DFT results

r²SCAN run on rhombohedral Ca₃Ni₆PdB₂ in No. 166 finished: interband part of Im ε(ω) at a photon energy of 3 eV = 8.6, interband part of Im ε(ω) at a photon energy of 5 eV = 6.2